Relaxed structures from a DFT study of these cases:
- an O vacancy with added H near the interface of Al2O3 on As-terminated In0.5Ga0.5As(001)
- an O vacancy near the interface of Al2O3 on As-terminated In0.5Ga0.5As(001)

They can include metastable forms and reference structures, such as a clean host or a free molecule. Learned potentials proposed many of the starting structures, and made any amorphous part.

A periodic cell (Al58As56Ga24H5In24O80, net moment 1 μB), relaxed in r2SCAN:
247
Lattice="11.849 0 0 0 11.7451 0 -0.5169 -0.4714 31.2563" pbc="T T T"
As 0.938 0.728 0.214
As 7.954 2.082 0.239
As 4.135 4.693 0.188
As 8.116 7.723 0.252
As 10.63 4.791 0.389
H 5.241 5.713 0.414
As 0.65 6.464 0.492
As 3.473 9.336 0.623
As 9.598 9.681 0.644
In 11.793 2.726 1.569
In 5.787 8.696 1.561
Ga 2.643 11.442 1.603
Ga 8.52 -0.016 1.743
In 5.712 2.913 1.679
Ga 2.612 5.679 1.894
Ga 8.995 5.904 1.85
In 11.68 8.571 1.89
As 4.099 1.271 3.013
As 10.077 1.353 3.116
As 7.375 4.384 3.114
As 4.173 7.155 3.178
As 7.251 10.145 3.212
As 1.411 4.082 3.299
As 1.385 10.098 3.301
As 10.122 7.243 3.515
Ga 8.675 2.792 4.579
In 5.644 11.624 4.644
Ga 2.836 2.682 4.679
In 5.696 5.677 4.694
Ga 2.794 8.598 4.675
In 11.573 11.572 4.674
In 11.706 5.602 4.781
Ga 8.639 8.707 4.773
As 1.411 1.245 6.131
As 7.312 1.317 6.085
As 4.115 10.103 6.144
As 4.157 4.155 6.172
As 10.011 4.18 6.162
As 1.443 7.139 6.171
As 7.272 7.178 6.168
As 10.027 10.131 6.212
In 11.657 2.72 7.603
Ga 2.776 5.647 7.608
Ga 8.656 5.693 7.606
In 11.651 8.6 7.626
Ga 2.744 11.528 7.628
Ga 8.652 11.605 7.609
In 5.748 2.715 7.656
In 5.698 8.646 7.652
As 4.128 1.236 9.105
As 10.046 1.272 9.077
As 1.391 4.208 9.073
As 7.316 4.229 9.108
As 4.114 7.116 9.078
As 10.026 7.138 9.09
As 1.395 10.065 9.11
As 7.313 10.125 9.092
Ga 2.755 2.731 10.528
Ga 8.702 2.748 10.533
In 11.602 5.633 10.556
In 5.682 5.668 10.584
Ga 2.748 8.55 10.554
Ga 8.668 8.639 10.553
In 5.728 11.54 10.619
In 11.632 11.543 10.558
As 1.367 1.311 11.998
As 7.35 1.323 12.032
As 1.347 7.093 12.016
As 7.281 7.163 12.012
As 4.153 9.977 12.013
As 10.053 10.083 12.04
As 10.053 4.135 12.063
As 4.105 4.157 12.051
Ga 2.76 11.515 13.323
Ga 8.629 5.644 13.405
Ga 8.738 -0.119 13.491
Ga 2.658 5.578 13.479
In -0.217 8.578 13.51
In -0.192 2.704 13.614
In 5.766 2.755 13.557
In 5.725 8.561 13.616
As 4.125 1.158 14.811
As 1.386 10.175 14.832
As 3.981 7.017 14.943
As 9.953 7.057 14.877
As 7.393 10.18 14.924
As 7.287 4.337 15.044
As 10.101 1.237 15.146
As 1.381 4.157 15.14
Ga 8.759 8.671 16.339
Ga 2.809 8.768 16.263
Ga 2.75 2.418 16.425
Ga 8.675 2.842 16.442
In 5.599 11.445 16.405
In 11.524 5.697 16.473
In 5.481 5.594 16.579
In -0.129 11.423 16.656
As 6.54 7.839 17.546
As 0.724 7.887 17.517
H 8.388 0.27 17.762
As 2.085 0.502 17.816
As 7.285 1.311 17.782
As 4.504 3.427 17.805
As 4.598 9.49 17.863
As 10.602 9.357 17.966
As 9.941 4.481 18.202
H 1.056 7.585 18.963
Al 2.955 4.011 19.439
O 9.641 -0.183 19.724
O 1.371 4.737 19.745
H 6.55 5.676 19.727
Al -0.19 3.813 19.846
Al 6.825 8.036 19.918
O 0.006 2.028 19.964
Al 1.57 1.111 20.088
Al 9.267 5.956 20.096
O 6.914 9.786 20.111
Al 7.486 1.822 20.194
O 4.553 0.452 20.286
Al 10.42 1.111 20.501
O 9.155 2.392 20.519
O 3.77 5.221 20.547
O 8.454 7.521 20.522
Al 8.359 10.759 20.51
O 2.718 2.554 20.645
Al 4.508 2.082 20.681
O 6.125 2.875 20.687
Al 5.667 10.973 20.686
Al 5.421 5.788 20.857
O 7.181 0.265 21.018
Al 2.115 5.909 21.049
O 5.457 7.567 21.059
O 1.163 -0.048 21.306
O 2.65 7.587 21.406
O 11.136 3.948 21.579
O 8.728 5.03 21.555
O 0.424 6.458 21.636
Al 9.878 8.274 21.615
O 9.141 9.905 21.846
O -0.279 8.972 21.863
Al 9.336 3.401 22.003
Al 4.144 8.398 22.005
O 4.767 10.113 22.015
O 10.512 0.785 22.274
Al 6.183 3.402 22.439
O 6.239 5.211 22.371
Al 1.101 7.926 22.403
Al 0.679 10.469 22.385
O 4.42 2.73 22.453
O 1.989 4.801 22.497
O 7.804 2.63 22.637
Al 0.194 5.043 22.633
Al 2.712 3.232 22.717
Al 7.926 5.992 22.865
O 9.337 7.209 22.977
O 1.973 9.465 23.036
Al 9.754 10.869 23.208
Al 11.409 1.888 23.345
O 1.242 2.459 23.308
Al 4.813 11.04 23.59
O 5.905 0.808 23.726
O 10.109 3.063 23.663
O 4.13 7.784 23.703
O 11.43 10.791 23.825
O 8.493 0.066 23.99
Al 7.496 1.525 23.983
O 3.551 0.571 24.112
O 1.257 7.369 24.103
O 7.113 7.15 24.182
O 6.11 3.219 24.286
O 8.317 4.932 24.349
O -0.391 5.227 24.319
Al 4.651 2.003 24.416
O 6.159 10.075 24.372
O 9.084 9.489 24.507
O 3.237 3.344 24.599
Al 8.843 7.763 24.601
Al 2.609 8.626 24.568
Al 5.425 7.247 24.765
Al 9.958 4.363 24.886
O 3.794 10.024 24.85
O -0.041 1.46 25.033
Al 7.746 10.499 24.959
Al 6.697 4.676 25.087
Al 1.536 2.441 25.203
O 5.141 5.542 25.25
Al 0.841 6.131 25.318
Al -0.117 -0.237 25.406
Al 3.039 -0.245 25.668
O 7.917 1.712 25.781
Al 3.627 4.663 25.788
O 2.503 5.949 25.931
O 1.376 10.784 25.927
O 9.589 7.016 25.951
Al 5.347 9.901 25.993
O 4.962 2.014 26.244
O 1.002 3.739 26.233
O 2.471 1.352 26.276
O 5.356 8.14 26.304
O 2.273 8.487 26.328
O 9.867 3.511 26.431
O 10.322 0.067 26.479
Al 9.553 1.712 26.574
O 7.144 10.298 26.595
Al 6.578 2.367 26.75
O 6.838 4.132 26.733
O 0.323 6.752 26.904
O 4.436 11.162 26.877
Al 10.609 7.588 27.238
O 11.169 9.287 27.264
Al 1.163 9.597 27.34
O 3.538 3.899 27.434
Al 3.524 2.079 27.524
Al 2.173 7.023 27.472
Al 1.125 3.696 27.971
Al 5.232 7.658 28.036
Al 10.646 10.86 27.992
O 3.861 6.566 28.243
O 9.401 1.968 28.348
Al 9.712 3.745 28.289
Al 6.777 4.883 28.33
Al 7.715 10.054 28.263
O 6.921 2.062 28.418
O 6.614 6.618 28.402
O 8.426 8.499 28.376
O 0.491 11.173 28.36
O 1.874 2.171 28.614
Al 4.771 11.259 28.643
O 11.373 4.141 28.671
O 8.484 4.948 28.745
O 1.708 5.332 28.692
O 1.791 8.482 28.661
O 9.073 11.148 28.731
O 10.364 6.791 28.828
O 4.726 9.196 28.773
O 4.475 1.379 28.889
Al 3.643 4.926 28.965
O 6.566 11.21 29.005
Al 8.459 6.888 29.087
Al 8.023 0.845 29.198
O 5.447 4.138 29.207
O 3 11.073 29.19
Al 1.575 0.496 29.348
Al -0.059 5.769 29.333
Al 3.084 9.306 29.582
Al 5.69 2.394 29.695
H 9.514 9.416 30.474

A periodic cell (Al58As56Ga24H5In24O80, charge -1), relaxed in r2SCAN:
247
Lattice="11.849 0 0 0 11.7451 0 -0.5169 -0.4714 31.2563" pbc="T T T"
As 0.966 0.751 0.218
As 7.981 2.112 0.195
As 4.168 4.72 0.182
As 8.128 7.728 0.252
As 10.646 4.814 0.383
H 5.268 5.747 0.402
As 0.665 6.485 0.457
As 3.508 9.369 0.63
As 9.613 9.689 0.633
In 11.814 2.753 1.563
In 5.816 8.712 1.564
Ga 2.674 11.472 1.605
Ga 8.542 0.008 1.716
In 5.745 2.941 1.652
Ga 2.63 5.709 1.869
Ga 9.019 5.922 1.854
In 11.707 8.586 1.87
As 4.133 1.303 3.007
As 10.094 1.375 3.105
As 7.397 4.402 3.112
As 4.191 7.175 3.172
As 7.278 10.173 3.206
As 1.435 4.112 3.289
As 1.405 10.118 3.291
As 10.149 7.27 3.51
Ga 8.696 2.811 4.577
In 5.668 11.647 4.641
Ga 2.86 2.71 4.669
In 5.716 5.697 4.69
Ga 2.814 8.62 4.67
In 11.592 11.594 4.664
In 11.729 5.625 4.778
Ga 8.663 8.733 4.768
As 1.432 1.27 6.12
As 7.333 1.339 6.086
As 4.136 10.126 6.14
As 4.178 4.177 6.17
As 10.034 4.202 6.16
As 1.465 7.162 6.171
As 7.293 7.202 6.161
As 10.05 10.156 6.209
In 11.68 2.741 7.603
Ga 2.797 5.669 7.61
Ga 8.676 5.718 7.607
In 11.671 8.624 7.629
Ga 2.764 11.553 7.625
Ga 8.675 11.628 7.612
In 5.768 2.738 7.659
In 5.719 8.669 7.652
As 4.147 1.259 9.105
As 10.067 1.294 9.079
As 1.41 4.231 9.074
As 7.334 4.254 9.108
As 4.137 7.137 9.077
As 10.044 7.164 9.092
As 1.415 10.091 9.109
As 7.335 10.148 9.091
Ga 2.775 2.755 10.536
Ga 8.721 2.773 10.539
In 5.701 5.691 10.596
In 11.619 5.656 10.561
Ga 2.768 8.572 10.555
Ga 8.687 8.665 10.566
In 5.753 11.565 10.624
In 11.652 11.565 10.568
As 1.384 1.337 12.003
As 7.369 1.35 12.038
As 1.366 7.115 12.014
As 7.301 7.185 12.021
As 4.181 9.995 12.006
As 4.127 4.177 12.06
As 10.064 4.163 12.065
As 10.069 10.112 12.053
Ga 2.789 11.534 13.317
Ga 8.641 5.665 13.433
Ga 8.756 -0.082 13.517
Ga 2.673 5.6 13.49
In -0.202 8.592 13.518
In -0.184 2.732 13.622
In 5.792 2.782 13.58
In 5.743 8.582 13.63
As 4.146 1.175 14.808
As 1.414 10.193 14.812
As 4.004 7.033 14.947
As 9.975 7.074 14.893
As 7.41 10.201 14.934
As 1.385 4.185 15.142
As 7.302 4.361 15.076
As 10.102 1.296 15.168
Ga 2.825 8.783 16.26
Ga 2.758 2.436 16.416
Ga 8.785 8.7 16.358
In 5.626 11.48 16.422
Ga 8.708 2.919 16.537
In 11.511 5.689 16.52
In 5.488 5.62 16.623
In -0.112 11.451 16.619
As 0.735 7.906 17.501
As 6.582 7.849 17.583
H 8.409 0.294 17.76
As 2.102 0.502 17.788
As 7.303 1.329 17.806
As 4.458 3.464 17.809
As 4.621 9.509 17.851
As 10.636 9.409 17.95
As 9.895 4.558 18.257
H 1.081 7.637 18.951
Al 2.885 3.99 19.457
H 6.074 5.532 19.541
O 9.604 -0.24 19.737
Al -0.254 3.736 19.847
O 1.281 4.694 19.756
O -0.023 1.952 19.923
Al 6.554 8.004 19.997
Al 1.565 1.08 20.065
Al 7.479 1.766 20.242
Al 9.166 6.194 20.224
O 6.882 9.722 20.184
O 4.563 0.419 20.273
Al 10.396 1.051 20.508
O 9.152 2.342 20.52
O 2.689 2.516 20.63
O 3.627 5.154 20.619
Al 8.363 10.661 20.558
Al 4.48 2.043 20.692
O 6.099 2.805 20.693
Al 5.664 10.949 20.735
Al 5.264 5.794 20.864
O 7.672 7.037 20.931
O 5.122 7.582 21
O 7.194 0.199 21.059
Al 1.998 5.855 21.076
O 1.254 -0.072 21.31
O 2.523 7.525 21.429
O 11.15 3.831 21.602
O 8.796 4.981 21.556
Al 10.119 8.181 21.555
O 0.317 6.434 21.71
O 9.226 9.799 21.83
O -0.153 9.008 21.89
Al 9.319 3.375 21.997
Al 3.944 8.449 22.048
O 4.726 10.118 22.048
O 10.543 0.748 22.276
O 6.157 5.189 22.324
Al 6.166 3.401 22.417
Al 0.791 10.463 22.407
O 4.382 2.693 22.457
O 1.888 4.758 22.538
Al 1.086 7.875 22.474
O 7.78 2.593 22.608
Al 7.849 6.149 22.597
Al 2.68 3.216 22.732
Al 0.101 4.997 22.661
O 9.429 7.199 22.95
O 2.096 9.418 23.031
Al 9.803 10.757 23.212
O 1.246 2.379 23.349
Al 11.382 1.884 23.351
Al 4.82 11.029 23.612
O 5.913 0.793 23.723
O 10.069 3.046 23.674
O 4.089 7.769 23.728
O -0.35 10.778 23.83
O 8.523 -0.004 23.95
Al 7.531 1.457 23.93
O 3.561 0.556 24.129
O 7.106 7.211 24.084
O 1.223 7.386 24.182
O 6.083 3.231 24.261
O 8.288 4.993 24.288
Al 4.656 2.004 24.39
O 11.429 5.206 24.352
O 6.171 10.063 24.38
Al 8.866 7.697 24.538
O 9.126 9.441 24.519
O 3.228 3.35 24.602
Al 2.632 8.598 24.621
Al 5.448 7.274 24.725
Al 9.877 4.397 24.852
O 3.809 10.014 24.889
Al 7.777 10.447 24.949
Al 6.701 4.702 25.006
O -0.112 1.486 25.084
Al 1.522 2.444 25.218
O 5.151 5.571 25.227
Al -0.105 -0.237 25.41
Al 0.828 6.079 25.353
Al 3.054 -0.246 25.684
O 7.958 1.704 25.718
Al 3.651 4.679 25.767
O 2.508 5.949 25.945
O 9.582 6.999 25.947
O 1.388 10.784 25.947
Al 5.37 9.905 26.004
O 4.975 2.009 26.224
O 1.007 3.757 26.24
O 2.467 1.353 26.281
O 5.382 8.14 26.294
O 9.858 3.535 26.4
O 2.289 8.487 26.374
O 10.318 0.022 26.468
Al 9.615 1.715 26.496
O 7.167 10.3 26.594
Al 6.612 2.378 26.667
O 6.848 4.145 26.67
O 4.459 11.174 26.886
O 0.325 6.722 26.951
Al 10.603 7.579 27.224
O 11.182 9.269 27.282
O 3.564 3.903 27.416
Al 1.17 9.593 27.365
Al 3.555 2.086 27.499
Al 2.189 7.015 27.49
Al 1.137 3.696 27.977
Al 5.252 7.656 28.019
Al 10.65 10.849 27.986
Al 9.722 3.745 28.232
O 3.88 6.566 28.247
O 9.44 1.96 28.289
O 6.948 2.065 28.346
Al 6.794 4.873 28.272
Al 7.72 10.062 28.266
O 6.628 6.608 28.389
O 8.412 8.504 28.396
O 0.493 11.171 28.372
O 1.889 2.176 28.614
Al 4.788 11.273 28.642
O -0.472 4.149 28.655
O 8.491 4.932 28.723
O 1.733 5.321 28.697
O 1.798 8.476 28.694
O 9.087 11.145 28.738
O 10.346 6.795 28.821
O 4.745 9.192 28.768
O 4.492 1.389 28.879
Al 3.673 4.919 28.948
O 6.578 11.225 29.002
Al 8.062 0.868 29.141
Al 8.453 6.88 29.072
O 5.474 4.136 29.179
O 3.014 11.075 29.186
Al 1.59 0.501 29.34
Al -0.053 5.79 29.279
Al 5.737 2.394 29.639
Al 3.107 9.307 29.581
H 9.521 9.414 30.46

A periodic cell (Al58As56Ga24H5In24O80, charge +1), relaxed in r2SCAN:
247
Lattice="11.849 0 0 0 11.7451 0 -0.5169 -0.4714 31.2563" pbc="T T T"
As 0.931 0.707 0.233
As 7.959 2.094 0.23
As 4.158 4.697 0.2
As 8.108 7.714 0.255
As 10.616 4.775 0.4
H 5.261 5.715 0.442
As 0.641 6.444 0.513
As 3.464 9.315 0.634
As 9.591 9.671 0.65
In 11.786 2.711 1.572
In 5.785 8.687 1.56
Ga 2.64 11.421 1.614
Ga 8.514 -0.022 1.738
In 5.72 2.89 1.663
Ga 2.611 5.665 1.898
Ga 8.984 5.89 1.856
In 11.674 8.557 1.892
As 4.101 1.256 3.013
As 10.068 1.341 3.123
As 7.367 4.363 3.12
As 4.168 7.143 3.186
As 7.249 10.129 3.218
As 1.408 4.063 3.304
As 1.379 10.076 3.31
As 10.116 7.229 3.519
Ga 8.665 2.776 4.581
In 5.637 11.604 4.642
Ga 2.832 2.657 4.673
In 5.686 5.653 4.689
Ga 2.787 8.577 4.678
In 11.562 11.551 4.667
In 11.698 5.583 4.775
Ga 8.633 8.686 4.772
As 1.406 1.217 6.129
As 7.306 1.293 6.092
As 4.152 4.129 6.172
As 10.006 4.16 6.169
As 1.437 7.114 6.177
As 7.27 7.146 6.167
As 4.108 10.085 6.152
As 10.024 10.107 6.215
In 11.653 2.691 7.589
Ga 2.771 5.616 7.597
Ga 8.645 5.664 7.609
In 5.7 8.62 7.632
In 11.647 8.578 7.621
Ga 2.734 11.505 7.63
Ga 8.649 11.58 7.602
In 5.739 2.689 7.653
As 4.118 1.215 9.115
As 10.048 1.239 9.076
As 1.389 4.172 9.069
As 7.312 4.185 9.124
As 4.125 7.081 9.062
As 10.014 7.121 9.091
As 1.387 10.038 9.123
As 7.307 10.098 9.086
Ga 2.742 2.703 10.533
Ga 8.698 2.691 10.533
In 11.585 5.593 10.52
Ga 2.771 8.519 10.522
Ga 8.659 8.623 10.543
In 5.668 5.626 10.578
In 5.723 11.509 10.605
In 11.624 11.521 10.568
As 1.366 1.281 12.021
As 10.052 4.09 12.047
As 1.369 7.038 11.955
As 7.269 7.136 12.004
As 4.162 9.942 12.009
As 7.349 1.259 12.057
As 4.098 4.121 12.073
As 10.023 10.07 12.061
Ga 8.619 5.602 13.349
Ga 2.786 11.486 13.317
In -0.153 8.563 13.397
Ga 2.626 5.54 13.467
Ga 8.703 -0.172 13.564
In -0.218 2.667 13.618
In 5.765 2.702 13.552
In 5.725 8.525 13.608
As 4.185 1.065 14.833
As 10.073 6.964 14.759
As 1.349 10.176 14.794
As 3.908 7.051 14.912
As 7.308 4.307 15.027
As 7.365 10.078 15.058
As 10.051 1.251 15.198
As 1.375 4.092 15.158
Ga 9.163 8.762 16.062
Ga 2.72 8.786 16.255
Ga 2.768 2.327 16.392
In 5.342 5.455 16.375
Ga 8.589 2.815 16.525
In 11.523 5.642 16.489
In 5.598 11.407 16.578
In -0.12 11.456 16.62
As 0.7 7.852 17.511
As 2.081 0.439 17.824
As 4.507 3.386 17.754
As 5.95 7.653 17.849
H 8.378 0.317 17.907
As 10.627 9.358 17.919
As 7.25 1.334 17.958
As 4.269 9.586 18.008
As 9.872 4.515 18.242
H 1.057 7.618 18.966
Al 2.864 4.021 19.294
O 9.717 -0.17 19.738
O 1.285 4.749 19.669
Al 5.13 6.29 19.739
H 6.826 5.571 19.795
O 0.019 2.064 19.947
Al -0.25 3.831 19.871
Al 8.572 5.746 19.972
Al 6.937 8.172 20.003
Al 1.586 1.143 20.076
O 6.95 9.894 20.072
O 3.667 5.421 20.167
O 4.596 0.519 20.361
O 8.6 7.53 20.431
Al 10.459 1.14 20.521
Al 7.492 1.926 20.461
O 9.21 2.44 20.547
O 2.74 2.587 20.456
Al 8.397 10.85 20.52
Al 4.482 2.163 20.708
O 6.082 2.994 20.714
Al 5.697 11.042 20.773
Al 2.073 5.974 20.921
O 5.52 7.549 21.007
O 7.218 0.298 21.115
O 1.158 0.001 21.309
O 2.659 7.62 21.378
O 11.126 4.009 21.6
O 8.676 5.054 21.595
O 0.385 6.499 21.575
Al 9.853 8.325 21.675
O -0.3 8.984 21.811
O 9.114 9.937 21.853
Al 4.199 8.344 22.004
O 4.795 10.084 22.017
Al 9.353 3.443 22.053
O 10.54 0.802 22.284
O 2.047 4.899 22.393
Al 1.105 7.955 22.377
Al 0.658 10.5 22.375
O 7.763 2.61 22.539
O 4.364 2.835 22.451
Al 6.14 3.51 22.471
Al 0.239 5.088 22.628
Al 2.74 3.397 22.891
O 6.377 5.182 22.935
Al 7.972 5.995 23.009
O 9.333 7.257 22.996
O 1.939 9.487 23.03
Al 9.728 10.902 23.235
Al 11.443 1.918 23.341
O 1.229 2.625 23.328
Al 4.777 11.027 23.599
O 5.854 0.784 23.672
O 10.112 3.05 23.681
O 4.145 7.794 23.707
O 11.408 10.766 23.818
O 8.447 0.103 23.962
Al 7.428 1.56 23.972
O 3.511 0.583 24.129
O 1.255 7.373 24.068
O 6.155 3.086 24.323
O -0.344 5.228 24.322
O 7.164 7.214 24.308
O 8.437 4.946 24.432
O 6.139 10.09 24.385
Al 4.644 1.968 24.461
O 9.08 9.55 24.509
Al 2.604 8.638 24.56
O 3.253 3.381 24.662
Al 8.86 7.825 24.658
Al 5.435 7.244 24.789
Al 10.024 4.339 24.935
Al 6.666 4.711 24.901
O 3.773 10.034 24.851
O 0.038 1.408 24.972
Al 7.72 10.541 24.961
Al 1.528 2.437 25.255
O 5.108 5.557 25.294
Al 0.818 6.202 25.336
Al -0.118 -0.261 25.397
Al 3.025 -0.241 25.694
O 7.91 1.692 25.783
Al 3.634 4.702 25.858
O 1.372 10.778 25.934
O 2.46 5.943 25.951
O 9.657 7.081 25.963
Al 5.341 9.904 26.007
O 2.472 1.352 26.314
O 4.948 2.004 26.272
O 0.965 3.699 26.289
O 5.32 8.155 26.317
O 2.253 8.479 26.315
O 10.345 0.097 26.479
O 9.905 3.473 26.463
Al 9.518 1.705 26.607
O 6.827 4.184 26.628
O 7.142 10.292 26.599
Al 6.576 2.429 26.703
O 0.318 6.781 26.942
O 4.423 11.155 26.893
Al 10.606 7.63 27.298
O 11.177 9.321 27.29
Al 1.168 9.605 27.351
O 3.52 3.901 27.471
Al 2.166 7.03 27.492
Al 3.525 2.082 27.56
Al 1.127 3.692 28.018
Al 5.227 7.668 28.044
Al 10.665 10.899 28.008
Al 6.781 4.906 28.237
O 3.858 6.57 28.246
Al 9.717 3.738 28.314
Al 7.734 10.054 28.261
O 9.396 1.961 28.381
O 6.926 2.099 28.377
O 6.622 6.641 28.389
O 8.464 8.501 28.373
O 0.512 11.196 28.375
O 1.889 2.174 28.663
O 11.373 4.14 28.713
O 8.48 4.955 28.708
O 1.706 5.342 28.722
O 1.811 8.502 28.665
O 9.079 11.16 28.723
Al 4.783 11.273 28.658
O 4.74 9.204 28.797
O 4.493 1.39 28.912
O 10.367 6.796 28.868
Al 3.658 4.938 28.988
O 6.582 11.222 28.998
Al 8.453 6.883 29.085
Al 8.006 0.855 29.179
O 5.467 4.173 29.174
O 3.02 11.086 29.227
Al 1.59 0.5 29.38
Al -0.058 5.772 29.353
Al 3.098 9.318 29.6
Al 5.716 2.433 29.666
H 9.507 9.41 30.48

A periodic cell (Al58As56Ga24H5In24O80, net moment 1 μB), relaxed in r2SCAN:
247
Lattice="11.849 0 0 0 11.7451 0 -0.5169 -0.4714 31.2563" pbc="T T T"
As 0.961 0.73 0.226
As 7.953 2.107 0.213
As 4.144 4.692 0.172
As 8.127 7.713 0.257
As 10.637 4.775 0.379
H 5.248 5.713 0.401
As 0.651 6.453 0.478
As 3.5 9.337 0.61
As 9.612 9.672 0.646
In 11.806 2.721 1.578
In 5.808 8.688 1.564
Ga 2.667 11.431 1.607
Ga 8.534 -0.021 1.738
In 5.729 2.904 1.671
Ga 2.624 5.67 1.886
Ga 9.013 5.884 1.852
In 11.696 8.553 1.894
As 4.129 1.253 3.021
As 10.095 1.337 3.123
As 7.395 4.363 3.123
As 4.194 7.139 3.18
As 7.28 10.124 3.223
As 1.436 4.068 3.306
As 1.41 10.076 3.303
As 10.146 7.216 3.521
Ga 8.696 2.767 4.596
Ga 2.862 2.658 4.685
In 5.721 5.657 4.702
Ga 2.819 8.575 4.684
In 11.597 11.547 4.679
In 5.671 11.599 4.657
In 11.732 5.58 4.796
Ga 8.668 8.674 4.787
As 1.445 1.208 6.144
As 7.348 1.278 6.106
As 4.196 4.119 6.183
As 10.049 4.143 6.183
As 1.481 7.105 6.19
As 7.316 7.131 6.19
As 4.148 10.07 6.164
As 10.068 10.091 6.225
In 11.695 2.679 7.624
Ga 2.819 5.606 7.624
Ga 8.702 5.644 7.645
Ga 8.692 11.557 7.626
In 5.784 2.676 7.677
In 5.737 8.601 7.662
In 11.691 8.562 7.651
Ga 2.777 11.49 7.655
As 4.175 1.19 9.136
As 10.095 1.212 9.099
As 1.444 4.157 9.094
As 7.367 4.161 9.147
As 4.171 7.06 9.099
As 10.085 7.088 9.131
As 7.364 10.063 9.106
As 1.44 10.012 9.15
Ga 2.805 2.688 10.564
Ga 8.752 2.663 10.576
In -0.169 5.584 10.596
In 5.737 5.61 10.615
Ga 2.818 8.493 10.583
Ga 8.711 8.58 10.587
In 5.78 11.471 10.633
In 11.663 11.482 10.6
As 1.428 1.24 12.023
As 7.41 1.203 12.081
As 4.174 4.1 12.099
As 10.111 4.075 12.073
As 1.458 7.021 12.065
As 7.33 7.101 12.056
As 4.233 9.905 12.052
As 10.08 10.019 12.093
Ga 2.837 11.451 13.346
Ga 8.692 5.571 13.433
In -0.145 8.507 13.501
In -0.138 2.641 13.617
In 5.821 2.649 13.571
Ga 2.79 5.543 13.576
Ga 8.74 11.492 13.61
In 5.792 8.493 13.687
As 1.467 10.087 14.822
As 4.22 1.039 14.863
As 10.066 6.972 14.864
As 7.349 4.219 15.03
As 1.463 4.074 15.142
As 4.116 6.973 15.116
As 7.443 9.998 15.124
As 10.137 1.19 15.153
Ga 2.779 8.675 16.348
Ga 2.862 2.375 16.407
Ga 8.723 2.775 16.487
In -0.273 5.572 16.466
Ga 8.903 8.448 16.473
In 5.629 11.314 16.542
In -0.131 11.297 16.552
In 5.692 5.504 16.68
As 0.737 7.775 17.534
H 8.395 0.239 17.817
As 1.94 0.588 17.838
As 7.288 1.271 17.821
As 4.484 3.41 17.886
As 7.348 7.111 17.967
As 10.72 9.339 17.98
As 9.991 4.34 18.14
As 4.047 9.865 18.082
H 1.137 7.532 18.974
Al 5.84 8.513 19.266
Al 2.872 4.075 19.435
O 9.585 -0.23 19.726
O 1.269 4.762 19.722
H 6.25 5.409 19.69
Al 8.819 5.987 19.703
Al -0.238 3.764 19.827
O -0.019 1.987 20.026
O 6.751 9.866 19.979
Al 1.574 1.128 20.169
Al 7.463 1.795 20.242
O 9.527 7.448 20.227
O 4.521 0.536 20.32
Al 10.363 1.07 20.5
O 9.133 2.377 20.508
O 3.633 5.287 20.544
Al 8.295 10.669 20.479
Al 4.478 2.191 20.608
O 2.651 2.606 20.634
O 6.125 2.881 20.678
Al 5.285 5.905 20.815
O 5.185 7.697 20.814
Al 5.635 11.081 20.763
Al 1.985 5.96 21.025
O 7.194 0.239 21.088
O 1.239 -0.03 21.383
O 8.555 5.106 21.356
O 2.534 7.626 21.404
O 11.027 4.048 21.503
O 0.302 6.537 21.643
Al 9.996 8.274 21.626
O 9.101 9.858 21.83
Al 9.261 3.51 21.903
O -0.255 9.056 21.923
Al 4.002 8.491 21.985
O 4.718 10.175 22.032
O 10.501 0.74 22.262
O 6.141 5.333 22.338
O 4.365 2.834 22.398
Al 6.131 3.499 22.393
Al 1.063 7.955 22.446
O 1.865 4.84 22.466
Al 0.702 10.512 22.453
O 7.76 2.71 22.599
Al 0.081 5.098 22.601
Al 2.646 3.291 22.677
Al 7.877 6.029 22.785
O 9.268 7.23 22.935
O 2.003 9.48 23.057
Al 9.73 10.86 23.175
Al 11.353 1.896 23.319
O 1.19 2.476 23.28
O 10.071 3.102 23.573
Al 4.78 11.095 23.601
O 5.868 0.875 23.678
O 4.1 7.824 23.67
Al 7.479 1.553 23.913
O 11.408 10.816 23.854
O 8.475 0.09 23.956
O 3.524 0.62 24.107
O 1.224 7.391 24.132
O 6.05 3.304 24.236
O 7.07 7.166 24.176
O 8.283 4.959 24.262
O 11.394 5.264 24.299
Al 4.617 2.073 24.37
O 6.133 10.146 24.374
O 9.051 9.507 24.491
O 3.182 3.401 24.563
Al 8.796 7.779 24.57
Al 2.597 8.644 24.59
Al 5.386 7.289 24.743
Al 9.905 4.375 24.826
O 3.77 10.066 24.862
O -0.106 1.517 25.029
Al 6.662 4.746 25.037
Al 7.732 10.537 24.952
Al 1.491 2.497 25.17
O 5.1 5.592 25.245
Al 0.809 6.109 25.324
Al -0.149 -0.187 25.417
Al 3.01 -0.193 25.662
O 7.885 1.755 25.723
Al 3.597 4.703 25.768
O 2.485 5.997 25.928
O 9.547 7.056 25.936
O 1.35 10.837 25.937
Al 5.325 9.952 25.992
O 2.427 1.413 26.249
O 4.926 2.084 26.206
O 0.969 3.821 26.191
O 5.324 8.186 26.282
O 2.25 8.534 26.341
O 9.831 3.542 26.38
O 10.28 0.093 26.474
Al 9.519 1.742 26.531
O 7.126 10.335 26.591
Al 6.553 2.42 26.697
O 6.831 4.185 26.682
O 0.295 6.773 26.9
O 4.416 11.229 26.866
Al 10.583 7.617 27.215
O 11.142 9.317 27.262
Al 1.134 9.64 27.345
O 3.491 3.938 27.416
Al 3.496 2.121 27.496
Al 2.146 7.063 27.468
Al 1.107 3.741 27.94
Al 5.209 7.696 28.013
Al 10.609 10.889 27.987
Al 9.685 3.782 28.237
O 3.836 6.607 28.238
O 9.367 2.008 28.304
Al 6.758 4.923 28.285
Al 7.682 10.094 28.264
O 6.887 2.102 28.37
O 6.593 6.656 28.379
O 8.388 8.541 28.394
O 0.452 11.213 28.361
O 1.834 2.207 28.589
O 11.344 4.181 28.626
Al 4.743 11.308 28.63
O 8.462 4.979 28.717
O 1.685 5.366 28.683
O 1.761 8.519 28.666
O 4.706 9.238 28.745
O 9.042 11.186 28.73
O 10.335 6.828 28.813
O 4.442 1.427 28.868
Al 3.622 4.963 28.948
O 6.534 11.258 28.994
Al 8.434 6.92 29.075
Al 7.994 0.891 29.163
O 5.426 4.18 29.163
O 2.974 11.107 29.177
Al 1.549 0.533 29.337
Al -0.087 5.802 29.307
Al 3.07 9.338 29.57
Al 5.668 2.438 29.66
H 9.53 9.404 30.475
